{"formula": "monoclinic zirconium(IV) oxide", "case": "complex of a carbon dopant on an oxygen site and a gallium dopant on a zirconium site, charge +3, on the O site with 3 Zr at 2.05 to 2.16 Å, atom: O with 1 C at 1.28 Å and 2 Zr at 2.17 to 2.43 Å, 1.3 Å from the defect", "xc": "PBEsol ΔSCF on r2SCAN geometries", "remark": "such values missed their lab check", "core-level O 1s binding-energy shift (relative to the same site in the perfect crystal) [eV]": 3.26, "core-level O 1s binding-energy shift (relative to the mean over O's sites in the perfect crystal) [eV]": 3.04}